Calculated properties

| Compound | Space group | Case | Method | Result |
|---|---|---|---|---|
| HfO₂ | - | O PKA, baddeleyite-type P2_1/c (a < b < c, β = 99°), 3-fold coordinated by Hf, 192 atoms, T = 0 K, PKA direction [1 -0.98 0.34], 17° from the direction toward a bonded neighbour, passing 0.6 Å from the Hf atom 2.0 Å ahead | r2SCAN molecular dynamics | peak kinetic energy of any non-PKA atom (35.7 eV recoil) 6.3 eV |
| SiC | P6₃mc | C PKA, 4H polytype, PKA on one of the inequivalent sites, coordinated by 4 Si, 192-atom supercell at 0 K, recoil direction about 3° from [0001] and 68° from the direction to a bonded neighbor, impact parameter 0.2 Å with the Si atom 3.1 Å ahead | r2SCAN molecular dynamics | peak kinetic energy of any non-PKA atom (11.9 eV recoil) 1.3 eV; peak kinetic energy of any non-PKA atom (14.3 eV recoil) 1.7 eV; peak kinetic energy of any non-PKA atom (17.2 eV recoil) 2.3 eV; peak kinetic energy of any non-PKA atom (20.6 eV recoil) 4.3 eV; peak kinetic energy of any non-PKA atom (24.8 eV recoil) 6.9 eV; peak kinetic energy of any non-PKA atom (29.7 eV recoil) 10.1 eV |